First-principles data

Compound	Symmetry	Functional	Result
rhombohedral H6RhY	R-3m, No. 166	r²SCAN	formation energy -0.46 eV atom⁻¹
cubic AuBiNi2	F-43m, No. 216	MACE-MPA-0 (machine-learned potential)	lowest ω_opt(Γ) (< 0 if imaginary) 61.78 cm-1